Simulation summary

PET-OMAD-S (machine-learned potential) predicts that Zn2Al [Cmmm] has a ΔE_f of 0.03 eV per atom.
vdW-DF-cx predicts that VRu2Zn [P4/mmm] has a density of states within about 0.2 eV of the Fermi energy of 0.688 states/eV per atom and a mean Fermi speed of 3.510 10⁵ m/s.
DFT (PBEsol) gives TaW₂MoP₄ [Pmm2] a density of states within about 0.2 eV of the Fermi energy of 0.435 states/eV per atom, a G_H of 141.5 GPa, a VRH Young's modulus of 355.2 GPa, a ν_VRH of 0.255, a v_L (polycrystal) of 6.254 km/s and an aggregate shear-wave velocity V_S of 3.587 km/s.
r2SCAN+D3(BJ)-ATM gives HfSn3O8 [C222] a ΔE_f of -2.30 eV per atom.
SevenNet-l3i5+D3(BJ) (machine-learned potential) predicts that ZnSiN₂ [R3m] has a bulk elastic modulus of 197 GPa.
MVS predicts that CaTlSbBr₅Cl [P1] (remark: doubtful) has an electron effective mass m* of 0.90 m0.
DFT (PBEsol) gives PtPdTe₄ [P3̄m1] a bulk elastic modulus of 66 GPa.
r2SCAN+SOC gives Ba3Lu2O7 [I4/mmm] (at 12 GPa) a volume of 15.2 Å^3/atom.